DFT results

| Compound | Space group | Method | Bulk modulus [GPa] |
|---|---|---|---|
| Li4GeO4 | P-1 | rigid-ion Morse (force field) | 69 |